First-principles data

| formula | symmetry | system | functional | remark | result |
|---|---|---|---|---|---|
| RbNaMgO2 | C2/c | - | B3LYP | - | calculated band gap 4.51 eV |
| rhombohedral Mo₄N₃ | R3̄m | - | DFT-PBEsol | without LO-TO splitting | top optical phonon 650 cm⁻¹ |
| tetragonal CuAgZnGeS₄ | I4̄ | - | DFT-HSE06 | - | density 4.476 g/cm³; mean distance to the nearest neighbour 2.305 Å; lattice constant a 5.373 Å; lattice constant c 11.25 Å; mean distance from Cu to its 4 nearest neighbours 2.329 Å; mean distance from Ag to its 4 nearest neighbours 2.518 Å |
| rhombohedral Cd₇Se₆Te | R3m | - | DFT-r2SCAN | - | mean electron mass 0.09 electron masses |
| Ca3AlN3 | P4/mmm | - | DFT-r2SCAN | - | energy of formation -0.94 eV per atom |
| orthorhombic Mg₃ZnO₄ | Cmmm | +3.6% equibiaxial strain in (001) | PET-MAD-S 1.6 (machine-learned potential) | - | volume 9.9 Å³ per atom |
| monoclinic CaTl₂I₄ | C2/m | uniaxially strained by -1.2% along [010] | DFT-PBEsol | - | static permittivity 12.0 |
| HfIn6 | Fm-3m | - | DFT-PBEsol | - | bulk modulus 61 GPa |
| trigonal W₃MoS₄Te₄ | P3m1 | -3% equibiaxial strain in (0001) | PET-OMAD-S+D3(BJ) (machine-learned potential) | - | volume 18.7 Å³ per atom |
| Ca2Pb3O8 | C2/m | at 10 GPa | DFT-PBEsol | without LO-TO splitting | top optical phonon 590 cm⁻¹ |
| orthorhombic CsBi₂F₇ | Cmmm | uniaxially strained by +0.75% along [001] | DD-RSH-CAM | - | calculated smallest direct gap 7.171 eV |
| cubic tin disulfide | Fd3̄m | - | r2SCAN+rVV10 | doubtful: it includes the strain energy of another functional's geometry | energy relative to the octahedral (1T) structure 1.91 meV/atom |
| orthorhombic MgZn₂O₃ | Immm | - | SevenNet-l3i5 (machine-learned potential) | - | volume 10.0 Å³ per atom |
| Ga2Al2N3P | P3m1 | - | DFT (LDA) | - | density of states within about 0.2 eV of the Fermi level 0.060 states/eV per atom |
| In5AlP2As4 | R3 | - | DFT-r2SCAN | - | calculated band gap 0.84 eV |
| tetragonal rubidium hexachlorotellurate | I4/m | - | SevenNet-l3i5 (machine-learned potential) | - | bulk modulus 8 GPa |
| K3Sc3Se2STe3 | Cm | +0.8% uniaxial strain along [100] | DFT-PBEsol | doubtful | mean electronic relative permittivity 7.951; long-wavelength refractive index (mean over directions) 2.820 |
| tetragonal PdNi₂ZnCd₂ | I4mm | - | DFT-HSE06 | - | density of states within about 0.4 eV of the Fermi level 0.289 states/eV per atom; energy of mixing from PdNi2Zn3 and PdNi2Cd3 in the P4/mmm structure 28.88 meV/atom |
| orthorhombic SnSiO₄ | Pnc2 | - | DFT-HSE06 | - | volume 9.7 Å³ per atom |
| tetragonal YZr₂N₃ | I4/mmm | - | DFT-r2SCAN | - | density of states within about 0.2 eV of the Fermi level 0.260 states/eV per atom |
| monoclinic HgZnSeS | Cc | uniaxially strained by +2.4% along [010] | DSH | - | calculated smallest direct gap 1.428 eV |
| rhombohedral NaCO₃ | R3̄c | - | SevenNet-l3i5 (machine-learned potential) | without LO-TO splitting | top optical phonon 1388 cm⁻¹ |
| BaInN | P4/nmm | - | TM | - | density of states within about 0.2 eV of the Fermi level 0.282 states/eV per atom |
| Mo4Pt3Ir | Cmm2 | - | DFT-r2SCAN | - | volume 15.0 Å³ per atom |
| InGa2B2As5 | Imm2 | - | DFT-r2SCAN | - | mean electron mass 0.22 electron masses |
| rhombohedral HfTiCN | R3m | P = 7.5 GPa | DFT-r2SCAN | - | volume 10.7 Å³ per atom |
| monoclinic CoAgTe₄ | P2/m | - | BEEF-vdW | without LO-TO splitting | top optical phonon 224 cm⁻¹ |
| rhombohedral RbMgN₃O₆ | R3 | lattice parameters set to CsMgN₃O₆ values | HSE06+BSE | - | binding energy of the lowest direct exciton 3.953 eV; energy of the lowest bright exciton 3.317 eV |
| tetragonal CuAgHgGeS₄ | I4̄ | - | MS2 | - | volume 21.4 Å³ per atom |
| WNbCSn | P-3m1 | - | rev-vdW-DF2 | doubtful: it includes the strain energy of another functional's geometry | energy of formation -0.05 eV per atom |
| NaCaLuF6 | P3 | - | DFT (LDA) | - | volume 11.2 Å³ per atom |
| orthorhombic In₂Ga₃P₂As₃ | Imm2 | - | DFT-PBEsol | - | volume 23.7 Å³ per atom |